Simulation summary

At the r2SCAN level, the 193Ir Mössbauer spectrum of Sr2RhIrGa4 (Amm2) shows an Ir Mössbauer shift δ (w.r.t. Ir metal) of 0.74 mm/s.
According to r2SCAN, the 193Ir Mössbauer parameters of La₃Ir₂B₂N₃ (I4/mmm) has an Ir Mössbauer shift δ (w.r.t. Ir metal) of 0.72 mm/s.
At the r2SCAN level, the 193Ir Mössbauer spectrum of La3IrGa3Si2 (P-62m) shows an Ir Mössbauer shift δ (w.r.t. Ir metal) of 0.39 mm/s.
According to r2SCAN, the 193Ir Mössbauer spectrum of Mg6IrZn5 (P2/m) has an Ir Mössbauer shift δ (w.r.t. Ir metal) of -0.04 mm/s.
According to r2SCAN, the 193Ir Mössbauer parameters of Y₃Ir₂Al₃ (Pnma) has an Ir Mössbauer shift δ (w.r.t. Ir metal) of 1.48 mm/s.
At the r2SCAN level, the 193Ir Mössbauer parameters of Ca₃IrSn₃ (C2/m) shows an Ir Mössbauer shift δ (w.r.t. Ir metal) of 0.03 mm/s.
According to r2SCAN, the 193Ir Mössbauer parameters of CoNiIrGa (F-43m) has an Ir Mössbauer shift δ (w.r.t. Ir metal) of -0.02 mm/s and an electric quadrupole splitting at the iridium nucleus of 0.00 mm/s.
At the r2SCAN level, the 193Ir Mössbauer spectrum of La2IrPd3In2 (P3m1) shows an Ir Mössbauer shift δ (w.r.t. Ir metal) of 0.71 mm/s.
At the r2SCAN level, the 193Ir Mössbauer parameters of Y₂IrZn₁₆ (R3m) shows an Ir Mössbauer shift δ (w.r.t. Ir metal) of -0.74 mm/s.
According to r2SCAN, the 193Ir Mössbauer parameters of Sc₃Ir₂ (P-3m1) has an Ir Mössbauer shift δ (w.r.t. Ir metal) of 2.31 mm/s.
According to r2SCAN, the 193Ir Mössbauer parameters of Nb₂IrPd₂ (Immm) has an Ir Mössbauer shift δ (w.r.t. Ir metal) of 1.15 mm/s.
At the r2SCAN level, the 193Ir Mössbauer parameters of Ir₂Ge₅ (C2/c) shows an Ir Mössbauer shift δ (w.r.t. Ir metal) of 0.14 mm/s.
According to r2SCAN, the 193Ir Mössbauer parameters of IrZnSn₄ (C2/m) has an Ir Mössbauer shift δ (w.r.t. Ir metal) of -0.95 mm/s.
At the r2SCAN level, the 193Ir Mössbauer spectrum of Mg8Ir2Pd (Immm) shows an Ir Mössbauer shift δ (w.r.t. Ir metal) of 1.06 mm/s.
At the r2SCAN level, the 193Ir Mössbauer parameters of LaScIr₂Ga₂ (P-3m1) shows an Ir Mössbauer shift δ (w.r.t. Ir metal) of 1.09 mm/s.
According to r2SCAN, the 193Ir Mössbauer parameters of Ti₂IrZn₅ (Pbam) has an Ir Mössbauer shift δ (w.r.t. Ir metal) of 1.42 mm/s.